Relaxed structures from a DFT study of Mn on Al's site in Ga3AlAs4 (P-43m)

They can include metastable forms and reference structures, such as a clean host or a free molecule. Learned potentials proposed many of the starting structures, and made any amorphous part.

A periodic cell (Al5As24Ga18Mn, charge +4), relaxed in r2SCAN with forces of up to 0.11 eV/Å left:
48
Lattice="-5.6712 -5.6712 5.6712 -5.6712 5.6712 5.6712 -5.6712 0 -11.3425" pbc="T T T"
As -6.965 -1.284 -10.03
Ga -8.529 0.066 -8.478
As -9.909 -1.429 -7.1
As -7.097 1.445 -7.067
Mn -11.346 -5.654 -5.665
Ga -8.482 -2.834 -5.708
Al -5.69 -0.001 -5.644
Ga -8.494 2.826 -5.599
As -10.023 -4.312 -4.342
As -9.924 1.398 -4.259
As -7.095 -1.438 -4.246
As -4.262 1.422 -4.235
Ga -11.387 -2.834 -2.831
Ga -8.49 -0.018 -2.823
Ga -2.872 -0.022 -2.841
Ga -11.256 2.808 -2.812
Ga -5.685 2.826 -2.839
As -7.084 -4.242 -1.441
As -9.898 -1.449 -1.433
As -4.264 -1.394 -1.393
As -12.744 1.433 -1.428
As -7.095 1.421 -1.416
As -9.93 4.302 -1.419
Ga -8.512 -2.88 0
Al -11.304 -0.01 -0.026
Al -5.716 -0.016 0.024
Ga -8.499 2.833 -0.003
As -7.121 -1.452 1.435
As -12.742 -1.388 1.4
As -9.912 1.426 1.408
As -4.278 1.435 1.427
As -7.085 4.309 1.414
Ga -5.626 -2.833 2.827
Ga -14.148 -0.02 2.834
Ga -8.534 -0.021 2.82
Ga -11.336 2.826 2.824
Ga -5.754 2.814 2.804
As -9.926 -1.438 4.245
As -7.086 1.396 4.253
As -6.994 -4.318 4.359
Al -11.328 0.006 5.639
Ga -8.515 2.812 5.599
Ga -8.538 -2.834 5.702
Al -5.664 -0.01 5.663
As -7.103 -1.418 7.095
As -9.921 1.439 7.072
Ga -8.479 0.065 8.467
As -10.062 -1.276 10.041

A periodic cell (Al5As24Ga18Mn, charge +4, atomic moments summing to 3.7 μB), relaxed in r2SCAN:
48
Lattice="-5.6712 -5.6712 5.6712 -5.6712 5.6712 5.6712 -5.6712 0 -11.3425" pbc="T T T"
Mn -5.684 0.014 -11.327
Ga -8.513 0.031 -8.498
As -7.101 1.45 -7.078
Ga -8.499 -2.822 -5.731
Al -5.681 0.003 -5.667
Ga -8.514 2.846 -5.632
As -9.925 -4.264 -4.266
As -7.103 -1.425 -4.252
As -9.921 1.417 -4.251
As -12.763 -1.395 -4.243
As -4.252 1.42 -4.243
Ga -8.5 -0.005 -2.851
Ga -11.378 -2.833 -2.84
Ga -2.847 -0.041 -2.838
Ga -11.29 2.838 -2.844
Ga -5.654 2.824 -2.832
As -7.101 -4.257 -1.426
As -15.615 -1.38 -1.396
As -9.917 -1.432 -1.427
As -4.288 -1.413 -1.416
As -12.754 1.441 -1.435
As -7.097 1.421 -1.411
As -9.932 4.271 -1.405
Ga -8.493 -2.855 -0.008
Al -11.331 -0.006 -0.022
Al -5.68 0.001 0.017
Ga -8.504 2.832 -0.01
As -12.736 -1.415 1.427
As -7.1 -1.436 1.43
As -1.425 -1.402 1.407
As -9.926 1.417 1.421
As -4.263 1.449 1.435
As -7.102 4.27 1.408
Ga -5.624 -2.833 2.836
Ga -14.165 -0.043 2.828
Ga -8.498 -0.011 2.828
Ga -11.349 2.82 2.812
Ga -5.723 2.842 2.84
As -4.253 -1.391 4.247
As -7.098 1.414 4.25
As -7.086 -4.268 4.264
As -9.909 -1.425 4.261
Ga -8.507 2.836 5.617
Ga -8.505 -2.826 5.718
Al -11.331 -0.007 5.657
Al -5.674 0.011 5.673
As -9.921 1.441 7.081
Ga -8.503 0.029 8.494

A periodic cell (Al5As24Ga18Mn, charge +2, atomic moments summing to 2.5 μB), relaxed in r2SCAN:
48
Lattice="-5.6712 -5.6712 5.6712 -5.6712 5.6712 5.6712 -5.6712 0 -11.3425" pbc="T T T"
Ga -8.517 0.047 -8.49
As -7.093 1.439 -7.076
Ga -8.495 -2.817 -5.715
Al -5.676 0.003 -5.659
Ga -8.506 2.847 -5.623
As -9.927 -4.269 -4.265
As -7.095 -1.428 -4.258
As -9.918 1.41 -4.254
As -12.766 -1.403 -4.244
Ga -2.858 -0.039 -2.856
Ga -11.376 -2.825 -2.833
Ga -8.492 -0.009 -2.834
Ga -11.287 2.839 -2.839
Ga -5.666 2.826 -2.827
As -7.094 -4.251 -1.43
As -15.608 -1.387 -1.4
As -9.914 -1.43 -1.429
As -4.279 -1.409 -1.421
As -12.753 1.435 -1.432
As -7.086 1.414 -1.418
As -9.926 4.265 -1.404
Ga -8.505 -2.847 -0.006
Al -11.331 0.002 -0.016
Al -5.684 0.004 0.014
Mn -0.011 0.007 0.012
Ga -8.506 2.825 -0.006
As -9.919 -4.248 1.42
As -12.734 -1.41 1.418
As -7.096 -1.432 1.424
As -1.425 -1.402 1.412
As -9.921 1.414 1.413
As -4.263 1.438 1.433
As -7.09 4.266 1.402
Ga -5.641 -2.825 2.83
Ga -14.157 -0.043 2.85
Ga -8.518 -0.013 2.827
Ga -11.345 2.823 2.82
Ga -5.73 2.842 2.837
As -4.254 -1.406 4.246
As -7.087 -4.271 4.264
As -9.918 -1.427 4.254
As -7.098 1.409 4.251
Ga -8.511 2.843 5.619
Ga -8.517 -2.818 5.71
Al -11.339 0.001 5.655
Al -5.674 0.009 5.673
As -9.927 1.436 7.078
Ga -8.5 0.049 8.489

A periodic cell (Al5As24Ga18Mn, atomic moments summing to 3.8 μB), relaxed in r2SCAN:
48
Lattice="-5.6712 -5.6712 5.6712 -5.6712 5.6712 5.6712 -5.6712 0 -11.3425" pbc="T T T"
As -7.117 1.424 -7.084
Ga -8.513 -2.878 -5.675
Al -5.696 0.001 -5.682
Ga -8.513 2.879 -5.677
As -7.106 -1.428 -4.266
As -9.928 1.443 -4.268
As -9.894 -4.315 -4.214
Ga -14.122 -0.009 -2.884
Ga -8.513 0.011 -2.853
Ga -2.883 0.001 -2.885
Ga -11.339 -2.873 -2.844
Ga -5.677 -2.827 -2.836
Ga -11.331 2.874 -2.847
As -7.066 -4.24 -1.392
As -9.925 -1.418 -1.435
As -4.267 -1.402 -1.427
As -12.741 1.422 -1.44
As -7.09 1.418 -1.425
As -9.918 4.264 -1.405
Ga -8.51 -2.822 -0.002
Al -11.332 0.006 -0.005
Al -5.685 0.003 0.006
Ga -8.505 2.831 -0.002
As -9.953 -4.242 1.39
As -12.749 -1.403 1.423
As -7.091 -1.422 1.435
As -9.922 1.421 1.424
As -4.276 1.422 1.434
As -7.095 4.266 1.406
As -1.456 -1.351 1.458
Ga -5.676 -2.876 2.841
Ga -11.339 -2.825 2.833
Ga -5.678 2.875 2.841
Ga -14.133 -0.001 2.882
Ga -8.503 0.011 2.851
Ga -2.896 -0.002 2.882
As -7.128 -4.314 4.219
As -9.914 -1.422 4.264
As -4.285 -1.449 4.282
As -7.082 1.444 4.263
Ga -8.506 -2.875 5.665
Al -11.322 0.006 5.681
Al -5.673 0.01 5.672
Ga -8.497 2.882 5.666
Mn -5.673 5.666 5.672
As -7.062 -1.449 7.058
As -9.894 1.427 7.084
As -9.891 -1.353 9.889

A periodic cell (Al5As24Ga18Mn, charge -2, atomic moments summing to 4 μB), relaxed in r2SCAN:
48
Lattice="-5.6712 -5.6712 5.6712 -5.6712 5.6712 5.6712 -5.6712 0 -11.3425" pbc="T T T"
As -7.078 1.397 -7.111
Al -5.671 0.009 -5.687
Ga -8.506 2.832 -5.72
Ga -8.514 -2.831 -5.648
As -7.079 -1.394 -4.251
As -9.925 1.423 -4.26
As -9.911 -4.245 -4.241
As -12.759 4.242 -4.247
Ga -11.32 -2.833 -2.845
Ga -5.674 -2.824 -2.828
Ga -14.185 -0.046 -2.823
Ga -8.513 0.021 -2.839
Ga -2.83 0.023 -2.835
Ga -11.374 2.826 -2.831
As -7.082 -4.24 -1.399
As -9.927 -1.395 -1.407
As -4.248 -1.421 -1.416
As -12.772 1.4 -1.403
As -7.082 1.431 -1.416
As -9.925 4.253 -1.419
Ga -8.51 -2.821 -0.001
Al -11.357 0.004 0.009
Al -5.662 0.004 -0.01
Ga -8.509 2.841 0
As -9.935 -4.242 1.402
As -12.766 -1.424 1.415
As -7.09 -1.395 1.406
As -9.939 1.432 1.417
As -4.24 1.401 1.396
As -7.089 4.251 1.417
Ga -11.343 -2.826 2.828
Ga -5.691 -2.83 2.837
Ga -14.181 0.024 2.831
Ga -8.506 0.021 2.836
Ga -2.831 -0.043 2.82
Ga -5.635 2.828 2.829
As -7.095 -4.246 4.233
As -9.94 -1.393 4.249
As -4.263 -1.407 4.264
As -7.087 1.421 4.254
As -4.265 4.253 4.254
Ga -8.499 -2.833 5.635
Mn -5.678 -5.658 5.679
Al -11.345 0.01 5.688
Al -5.674 0 5.672
Ga -8.509 2.827 5.709
As -7.085 -1.412 7.078
As -9.932 1.397 7.107

A periodic cell (Al5As24Ga18Mn, charge -4, atomic moments summing to 3 μB), relaxed in r2SCAN with forces of up to 0.12 eV/Å left:
48
Lattice="-5.6712 -5.6712 5.6712 -5.6712 5.6712 5.6712 -5.6712 0 -11.3425" pbc="T T T"
Mn -5.697 -0.02 -11.305
As -9.947 -1.421 -7.065
As -7.075 1.387 -7.113
Ga -8.514 -2.834 -5.652
Al -11.338 0.005 -5.672
Al -5.658 0.009 -5.693
Ga -8.504 2.838 -5.738
As -7.076 -1.384 -4.264
As -9.912 1.423 -4.271
As -9.908 -4.251 -4.246
Ga -11.313 -2.835 -2.851
Ga -2.832 0.025 -2.85
Ga -5.681 -2.811 -2.828
Ga -14.162 -0.045 -2.84
Ga -8.506 0.011 -2.84
Ga -11.374 2.812 -2.839
As -9.94 -1.381 -1.398
As -4.253 -1.408 -1.414
As -12.77 1.39 -1.393
As -7.087 1.446 -1.427
As -9.931 4.257 -1.434
Ga -8.508 -2.815 -0.012
Al -11.353 0.01 0.028
Al -5.679 0.014 -0.026
Ga -8.503 2.872 -0.002
As -9.942 -4.245 1.396
As -12.774 -1.421 1.411
As -7.096 -1.382 1.392
As -1.457 -1.446 1.45
As -9.927 1.438 1.421
As -4.247 1.393 1.386
As -7.075 4.251 1.436
Ga -11.328 -2.798 2.825
Ga -5.71 -2.835 2.844
Ga -14.17 0.029 2.827
Ga -8.5 0.018 2.837
Ga -2.852 -0.036 2.831
Ga -5.624 2.819 2.838
As -7.093 -4.277 4.243
As -9.931 -1.382 4.273
As -12.746 1.415 4.276
As -7.091 1.427 4.274
Ga -8.484 -2.85 5.633
Al -11.351 0.008 5.694
Ga -8.524 2.83 5.711
As -7.067 -1.425 7.058
As -9.941 1.389 7.118
As -9.926 -1.401 9.915

A periodic cell (Al5As24Ga18Mn, charge -3, atomic moments summing to 3.6 μB), relaxed in r2SCAN with forces of up to 0.13 eV/Å left:
48
Lattice="-5.6712 -5.6712 5.6712 -5.6712 5.6712 5.6712 -5.6712 0 -11.3425" pbc="T T T"
As -7.096 -1.424 -9.915
As -9.938 -1.424 -7.073
As -7.076 1.402 -7.117
Al -5.669 0.016 -5.683
Ga -8.508 2.834 -5.726
Ga -8.523 -2.843 -5.636
As -9.92 -4.28 -4.259
As -7.079 -1.382 -4.252
As -9.931 1.427 -4.265
Ga -11.298 -2.846 -2.857
Ga -5.674 -2.809 -2.827
Ga -14.173 -0.043 -2.836
Ga -8.513 0.024 -2.84
Ga -2.831 0.019 -2.837
Ga -11.381 2.825 -2.831
As -7.084 -4.235 -1.401
As -9.93 -1.381 -1.402
As -4.252 -1.414 -1.407
As -12.776 1.406 -1.398
As -7.084 1.428 -1.418
As -9.932 4.258 -1.418
Ga -8.51 -2.803 -0.001
Al -11.354 0.01 0.014
Al -5.665 0.01 -0.01
Ga -8.511 2.849 0
As -9.931 -4.238 1.403
As -12.762 -1.419 1.412
As -7.087 -1.384 1.405
As -9.938 1.432 1.421
As -4.236 1.409 1.395
As -7.088 4.254 1.416
Ga -11.344 -2.816 2.83
Ga -5.703 -2.843 2.848
Ga -14.178 0.018 2.833
Ga -8.506 0.023 2.834
Ga -2.837 -0.038 2.825
Ga -5.628 2.829 2.834
As -7.082 -4.276 4.247
As -9.942 -1.38 4.25
As -7.085 1.423 4.259
Ga -8.488 -2.841 5.618
Al -11.352 0.014 5.684
Al -5.675 -0.013 5.672
Ga -8.512 2.825 5.714
Mn -5.682 5.646 5.68
As -7.074 -1.435 7.07
As -9.938 1.4 7.11
As -9.93 -1.401 9.921

A periodic cell (Al5As24Ga18Mn, charge -1, atomic moments summing to 4.4 μB), relaxed in r2SCAN:
48
Lattice="-5.6712 -5.6712 5.6712 -5.6712 5.6712 5.6712 -5.6712 0 -11.3425" pbc="T T T"
As -7.08 1.405 -7.11
Al -5.667 0.008 -5.687
Ga -8.504 2.825 -5.705
Ga -8.509 -2.83 -5.647
As -7.076 -1.396 -4.253
As -9.929 1.426 -4.256
As -9.904 -4.23 -4.23
Ga -11.318 -2.829 -2.837
Ga -5.669 -2.82 -2.83
Ga -14.179 -0.038 -2.831
Ga -8.51 0.014 -2.841
Ga -2.836 0.023 -2.841
Ga -11.376 2.824 -2.829
As -7.082 -4.243 -1.406
As -9.927 -1.392 -1.405
As -4.243 -1.416 -1.416
As -12.775 1.404 -1.401
As -7.086 1.429 -1.422
As -9.928 4.252 -1.426
Ga -8.508 -2.819 -0.002
Al -11.353 0.007 0.015
Al -5.664 0.008 -0.016
Ga -8.508 2.849 -0.002
As -9.933 -4.243 1.404
As -12.773 -1.417 1.414
As -7.088 -1.392 1.403
As -9.929 1.429 1.419
As -4.24 1.405 1.399
As -7.088 4.25 1.424
Ga -11.347 -2.82 2.827
Ga -5.697 -2.829 2.834
Ga -14.18 0.024 2.837
Ga -8.506 0.013 2.837
Ga -2.837 -0.04 2.828
Ga -5.639 2.824 2.827
As -7.109 -4.232 4.227
As -4.243 4.229 4.24
As -9.939 -1.396 4.252
As -4.265 -1.422 4.263
As -7.087 1.425 4.253
Ga -8.506 -2.832 5.642
Mn -5.673 -5.666 5.673
Al -11.35 0.007 5.686
Al -5.673 0.001 5.671
Ga -8.512 2.824 5.702
As -7.08 -1.422 7.077
As -9.936 1.404 7.107
As -7.103 4.226 7.103

A periodic cell (Al5As24Ga18Mn, charge +1, atomic moments summing to 3.1 μB), relaxed in r2SCAN with forces of up to 0.17 eV/Å left:
48
Lattice="-5.6712 -5.6712 5.6712 -5.6712 5.6712 5.6712 -5.6712 0 -11.3425" pbc="T T T"
As -7.093 1.41 -7.094
Ga -8.481 -2.836 -5.713
Al -5.67 -0.002 -5.67
Ga -8.475 2.845 -5.666
As -9.908 -4.287 -4.292
As -7.099 -1.42 -4.266
As -9.914 1.436 -4.273
Ga -11.363 -2.865 -2.859
Ga -14.124 0.006 -2.871
Ga -11.304 2.878 -2.87
Ga -5.681 -2.836 -2.85
Ga -8.504 0.008 -2.843
Ga -2.877 -0.032 -2.835
As -12.735 1.441 -1.459
As -7.094 -4.246 -1.426
As -15.541 -1.354 -1.407
As -9.918 -1.435 -1.447
As -4.294 -1.419 -1.41
As -7.086 1.415 -1.412
As -9.913 4.269 -1.418
Ga -8.512 -2.839 -0.003
Al -11.328 0.007 -0.03
Al -5.69 0.002 0.031
Ga -8.502 2.833 -0.001
As -9.927 -4.248 1.423
As -12.723 -1.417 1.406
As -7.101 -1.441 1.447
As -1.476 -1.35 1.414
As -9.924 1.417 1.409
As -7.097 4.275 1.422
As -4.284 1.442 1.451
Ga -11.335 -2.832 2.846
Ga -14.141 -0.035 2.832
Ga -8.511 0.009 2.84
Ga -5.652 -2.865 2.858
Ga -2.89 0.016 2.868
Ga -5.704 2.877 2.864
As -7.12 -4.282 4.297
As -9.92 -1.412 4.263
As -4.273 -1.424 4.271
As -7.096 1.436 4.269
Ga -8.539 -2.83 5.702
Al -11.346 0.005 5.669
Al -5.672 0.016 5.672
Ga -8.533 2.849 5.658
Mn -5.676 5.637 5.666
As -7.072 -1.425 7.068
As -9.918 1.412 7.097

A periodic cell (Al11As48Ga36Mn, atomic moments summing to 3.7 μB), relaxed in r2SCAN:
96
Lattice="5.6712 11.3425 5.6712 5.6712 5.6712 -11.3425 -5.6712 11.3425 -5.6712" pbc="T T T"
As 1.417 18.429 -15.579
Ga 0.002 14.173 -14.173
As 1.427 15.594 -12.762
Ga 2.841 14.168 -11.341
Al 0.009 17.001 -11.34
Ga 2.843 19.852 -11.341
As 4.255 9.919 -9.923
As 1.417 12.749 -9.929
As -1.418 15.588 -9.924
As 4.257 15.592 -9.927
As 1.419 18.431 -9.93
As 4.251 21.28 -9.925
Ga 2.861 5.685 -8.526
Ga 5.701 8.514 -8.505
Ga -2.858 11.344 -8.486
Ga 2.84 11.334 -8.504
Ga -0.005 14.159 -8.505
Ga 5.676 14.169 -8.508
Ga 2.839 17.01 -8.508
Ga -0.003 19.841 -8.51
Ga 5.673 19.856 -8.513
Ga 2.833 22.69 -8.506
As 4.275 7.088 -7.087
As 1.419 9.919 -7.09
As 7.092 9.937 -7.075
As -1.422 12.749 -7.069
As 4.262 12.753 -7.086
As 1.416 15.585 -7.1
As 7.092 15.598 -7.1
As 4.261 18.432 -7.094
As 9.918 18.428 -7.087
As 1.412 21.264 -7.092
As 7.075 21.28 -7.091
As 4.251 24.093 -7.077
Al 0.012 5.67 -5.679
Ga 2.839 8.494 -5.673
Mn -5.662 11.333 -5.672
Al 0.003 11.329 -5.661
Al 5.67 11.336 -5.663
Ga 2.835 14.17 -5.674
Ga 8.504 14.174 -5.674
Al 0.006 16.998 -5.678
Al 5.675 17.006 -5.677
Ga 2.837 19.846 -5.676
Ga 8.513 19.859 -5.699
Al 5.662 22.68 -5.662
Ga 2.834 25.514 -5.669
Ga -2.842 14.172 -5.646
As 1.416 7.081 -4.253
As 4.246 9.92 -4.254
As 1.415 12.761 -4.254
As 7.076 12.758 -4.255
As -1.409 15.599 -4.253
As 4.256 15.592 -4.261
As 9.925 15.557 -4.252
As 1.419 18.419 -4.276
As 7.096 18.434 -4.276
As -1.423 9.922 -4.249
As 4.239 21.266 -4.239
Ga 0.009 19.836 -2.851
Ga -2.835 5.671 -2.836
Ga 2.839 5.662 -2.832
Ga 0 8.501 -2.833
Ga 2.836 11.342 -2.832
Ga -2.832 11.368 -2.833
Ga 0.002 14.179 -2.828
Ga 5.674 14.18 -2.834
Ga -2.832 17.008 -2.834
Ga 2.839 17.015 -2.842
Ga 5.677 19.841 -2.84
As 1.419 4.244 -1.416
As -1.41 7.077 -1.414
As 4.258 7.08 -1.411
As 1.418 9.923 -1.417
As -1.403 12.757 -1.404
As 4.253 12.765 -1.415
As 1.419 15.609 -1.422
As 7.106 15.599 -1.428
As -1.418 18.43 -1.423
As 4.27 18.419 -1.425
As 1.412 21.215 -1.422
Al 0.003 5.654 0.003
Ga 2.838 8.5 0.002
Al 0.005 11.339 0.004
Al 5.666 11.335 -0.002
Ga 2.832 14.185 0
Al 0 17.02 -0.001
Ga 2.844 19.841 -0.013
As 1.417 7.079 1.413
As 4.248 9.925 1.419
As 1.411 12.764 1.407
As 7.067 12.758 1.421
As 4.257 15.604 1.405
As 1.42 18.429 1.415
Ga 2.841 11.37 2.836
Ga 5.649 14.182 2.842

A periodic cell (Al11As48Ga36Mn, charge -1, atomic moments summing to 4.4 μB), relaxed in r2SCAN:
96
Lattice="5.6712 11.3425 5.6712 5.6712 5.6712 -11.3425 -5.6712 11.3425 -5.6712" pbc="T T T"
As 1.414 15.597 -12.773
Ga 2.83 14.177 -11.349
Al -0.001 17.002 -11.349
Ga 2.841 19.849 -11.34
As 4.255 9.912 -9.928
As 1.415 12.753 -9.934
As -1.422 15.593 -9.927
As 4.258 15.591 -9.928
As 1.415 18.427 -9.933
As 4.252 21.273 -9.921
Ga 5.702 8.499 -8.506
Ga 2.842 11.332 -8.513
Ga -0.008 14.161 -8.508
Ga 5.682 14.176 -8.499
Ga 2.84 17.009 -8.51
Ga -0.004 19.839 -8.509
Ga 5.676 19.846 -8.509
Ga 2.832 22.683 -8.497
Ga 5.639 25.514 -8.507
As 4.259 7.081 -7.096
As 1.415 9.922 -7.094
As 7.091 9.938 -7.078
As -1.424 12.752 -7.085
As 4.26 12.751 -7.087
As 1.415 15.589 -7.1
As 7.101 15.595 -7.087
As 4.265 18.421 -7.091
As 1.413 21.258 -7.088
As 7.084 21.276 -7.096
As 4.25 24.09 -7.069
Ga 2.834 8.49 -5.679
Al -0.007 11.331 -5.672
Al 5.668 11.332 -5.66
Ga 2.834 14.168 -5.675
Al 0.011 17.003 -5.675
Al 5.682 17.001 -5.67
Ga 2.845 19.84 -5.675
Ga 8.512 19.838 -5.702
Al 5.673 22.672 -5.676
Ga -2.835 14.17 -5.64
Ga 8.51 14.171 -5.638
As 1.409 7.082 -4.258
As -1.431 9.925 -4.257
As 4.243 9.918 -4.256
As 1.41 12.755 -4.258
As -1.406 15.609 -4.252
As 4.255 15.587 -4.258
As 1.424 18.418 -4.273
As 7.099 18.422 -4.263
As 4.269 21.26 -4.267
As 7.07 12.747 -4.248
As -4.243 12.775 -4.244
As 9.901 15.574 -4.231
Ga 2.828 5.661 -2.829
Ga -0.007 8.506 -2.841
Ga 2.832 11.337 -2.831
Ga -2.841 11.371 -2.841
Ga 0.002 14.178 -2.83
Ga 5.668 14.168 -2.826
Ga -2.826 17.019 -2.825
Ga 2.846 17.012 -2.839
Ga 8.507 16.978 -2.834
Ga 0.033 19.842 -2.833
Ga 5.678 19.834 -2.849
Ga 2.837 22.649 -2.836
As 1.415 4.241 -1.417
As -1.416 7.083 -1.416
As 4.256 7.08 -1.412
As 1.414 9.92 -1.414
As -1.407 12.758 -1.407
As 4.252 12.75 -1.408
As 1.422 15.602 -1.42
As 7.076 15.589 -1.403
As -1.409 18.439 -1.41
As 4.274 18.419 -1.422
As 1.44 21.246 -1.442
Al 0 5.656 0
Ga 2.844 8.505 0.011
Al 0.002 11.34 0.002
Al 5.672 11.329 0.01
Ga 2.833 14.175 0.005
Ga 8.493 14.163 0.007
Al 0.002 17.012 0.002
Al 5.667 17.001 0.001
Ga 2.835 19.843 -0.032
Mn 0.006 22.662 0.005
As 1.415 7.082 1.414
As 4.256 9.923 1.43
As 1.41 12.755 1.409
As 7.08 12.75 1.427
As 4.247 15.605 1.412
As 1.41 18.442 1.409
Ga 2.846 11.369 2.846
Ga 5.641 14.166 2.84
Ga 2.826 17.018 2.826
As 4.249 12.766 4.249

A periodic cell (Al11As48Ga36Mn, charge +1, atomic moments summing to 3.1 μB), relaxed in r2SCAN:
96
Lattice="5.6712 11.3425 5.6712 5.6712 5.6712 -11.3425 -5.6712 11.3425 -5.6712" pbc="T T T"
Ga 0.007 14.191 -14.169
As 1.428 15.602 -12.753
Al 0 11.359 -11.336
Ga 2.847 14.184 -11.337
Al 0.012 17.018 -11.34
Ga 2.843 19.857 -11.341
As 4.259 9.924 -9.935
As 1.421 12.768 -9.928
As -1.412 15.608 -9.923
As 4.256 15.612 -9.924
As 1.42 18.444 -9.928
As 4.248 21.292 -9.923
Ga 2.832 5.699 -8.507
Ga 0.009 8.522 -8.508
Ga 5.664 8.496 -8.517
Ga 2.842 11.349 -8.511
Ga -2.827 11.374 -8.507
Ga 0.01 14.193 -8.507
Ga 5.669 14.19 -8.509
Ga 2.839 17.029 -8.505
Ga 5.667 19.869 -8.509
Ga 2.834 22.703 -8.505
As 4.261 7.09 -7.081
As 1.427 9.933 -7.093
As 7.093 9.923 -7.097
As -1.398 12.765 -7.081
As 4.259 12.767 -7.093
As 1.424 15.609 -7.089
As 7.089 15.62 -7.098
As 4.258 18.447 -7.089
As 1.414 21.278 -7.091
As 7.083 21.289 -7.093
As 4.249 24.11 -7.077
Ga 2.842 2.853 -5.667
Al 0.012 5.684 -5.672
Ga -2.82 8.515 -5.665
Ga 2.839 8.515 -5.668
Al 0.017 11.346 -5.664
Al 5.668 11.345 -5.681
Ga -2.832 14.176 -5.676
Ga 2.837 14.184 -5.671
Ga 8.507 14.202 -5.687
Al 0.002 17.02 -5.669
Al 5.664 17.022 -5.671
Ga 2.834 19.861 -5.675
Ga 8.504 19.864 -5.693
As 1.425 7.091 -4.251
As 4.257 9.934 -4.254
As 1.422 12.773 -4.252
As 7.089 12.772 -4.266
As 4.252 15.605 -4.254
As 7.09 18.443 -4.27
As -1.4 9.931 -4.249
As -4.223 12.727 -4.233
As -1.415 15.6 -4.247
As 9.932 15.599 -4.235
As 1.416 18.448 -4.249
As 4.248 21.273 -4.25
Ga -0.01 2.846 -2.835
Ga -2.829 5.689 -2.834
Ga 2.846 5.679 -2.83
Ga 0.015 8.512 -2.83
Ga 5.674 8.512 -2.837
Ga -2.802 11.347 -2.812
Ga 2.842 11.354 -2.833
Ga 0.009 14.187 -2.827
Ga 5.667 14.182 -2.837
Ga 2.84 17.032 -2.832
Ga -0.01 19.877 -2.829
As 1.419 4.254 -1.416
As -1.404 7.098 -1.412
As 4.261 7.097 -1.407
As 1.424 9.939 -1.416
As -1.396 12.771 -1.4
As 4.254 12.771 -1.411
As 1.422 15.62 -1.418
As 7.091 15.598 -1.424
As -1.414 18.44 -1.419
As 4.271 18.439 -1.421
As 1.444 21.274 -1.407
Mn 0.002 0.011 -0.002
Al 0.007 5.674 0.001
Ga 2.839 8.518 0.001
Al 0.008 11.347 0.005
Al 5.674 11.351 -0.002
Ga 2.836 14.195 0.001
Al 0.002 17.027 0.003
As 1.416 7.104 1.415
As 4.25 9.948 1.422
As 1.404 12.786 1.405
As 7.08 12.773 1.42
As 4.257 15.612 1.414
As 1.417 18.444 1.419
Ga 2.829 5.679 2.829
Ga 2.819 11.382 2.819
As 4.252 12.748 4.253

A periodic cell (Al5As24Ga18Mn, charge +1, net moment 3 μB), relaxed in HSE06 with forces of up to 0.17 eV/Å left:
48
Lattice="-5.6712 -5.6712 5.6712 -5.6712 5.6712 5.6712 -5.6712 0 -11.3425" pbc="T T T"
As -7.081 1.411 -7.093
Ga -8.472 -2.821 -5.715
Al -5.667 -0.005 -5.675
Ga -8.473 2.837 -5.668
As -9.872 -4.251 -4.262
As -7.088 -1.417 -4.262
As -9.917 1.437 -4.267
As -4.259 1.42 -4.254
Ga -11.361 -2.852 -2.854
Ga -14.124 0.009 -2.88
Ga -11.311 2.873 -2.863
Ga -8.508 0.002 -2.845
Ga -2.875 -0.031 -2.844
Ga -5.668 2.833 -2.829
As -12.738 1.434 -1.453
As -7.091 -4.248 -1.423
As -15.51 -1.376 -1.428
As -9.919 -1.431 -1.434
As -4.288 -1.42 -1.415
As -7.089 1.409 -1.416
As -9.913 4.262 -1.416
Ga -8.51 -2.842 -0.001
Al -11.33 0.009 -0.021
Al -5.685 0.003 0.018
Ga -8.505 2.824 -0.001
As -12.726 -1.419 1.407
As -7.096 -1.434 1.434
As -1.506 -1.374 1.44
As -9.921 1.41 1.416
As -4.28 1.434 1.442
As -7.098 4.265 1.419
Ga -14.139 -0.039 2.84
Ga -8.507 0.002 2.844
Ga -11.348 2.83 2.824
Ga -5.658 -2.857 2.854
Ga -2.892 0.02 2.878
Ga -5.691 2.874 2.858
As -7.155 -4.251 4.278
As -9.939 -1.405 4.26
As -4.282 -1.421 4.274
As -7.092 1.438 4.26
Ga -8.551 -2.812 5.703
Al -11.353 0.005 5.675
Al -5.673 0.024 5.671
Ga -8.534 2.841 5.656
Mn -5.672 5.632 5.667
As -7.065 -1.42 7.062
As -9.929 1.415 7.096

A periodic cell (Al5As24Ga18Mn, net moment 4 μB), relaxed in HSE06:
48
Lattice="-5.6712 -5.6712 5.6712 -5.6712 5.6712 5.6712 -5.6712 0 -11.3425" pbc="T T T"
As -7.105 1.423 -7.089
Ga -8.511 -2.866 -5.668
Al -5.692 -0.003 -5.687
Ga -8.504 2.873 -5.68
As -7.097 -1.423 -4.261
As -9.931 1.448 -4.268
As -4.288 1.425 -4.285
As -9.878 -4.294 -4.194
Ga -14.119 -0.01 -2.887
Ga -8.52 0.007 -2.855
Ga -2.886 0.002 -2.888
Ga -11.332 -2.859 -2.837
Ga -5.673 -2.835 -2.839
Ga -11.335 2.869 -2.836
As -7.059 -4.244 -1.388
As -9.926 -1.412 -1.42
As -4.269 -1.405 -1.429
As -12.75 1.421 -1.431
As -7.095 1.41 -1.427
As -9.914 4.262 -1.406
Ga -8.511 -2.83 -0.002
Al -11.336 0.009 0
Al -5.682 0.004 -0.001
Mn -0.003 -0.003 0
Ga -8.505 2.827 -0.001
As -12.747 -1.405 1.424
As -7.093 -1.417 1.42
As -9.918 1.412 1.425
As -4.269 1.42 1.421
As -7.096 4.264 1.406
As -1.477 -1.374 1.476
Ga -5.685 -2.864 2.838
Ga -11.343 -2.832 2.835
Ga -5.669 2.87 2.831
Ga -14.128 0 2.884
Ga -8.496 0.008 2.853
Ga -2.898 0.003 2.885
As -7.149 -4.293 4.204
As -9.924 -1.415 4.26
As -4.288 -1.448 4.283
As -7.078 1.449 4.262
Ga -8.51 -2.859 5.659
Al -11.323 0.005 5.686
Al -5.672 0.013 5.67
Ga -8.507 2.874 5.668
As -7.055 -1.447 7.054
As -9.904 1.426 7.093
As -9.873 -1.374 9.874
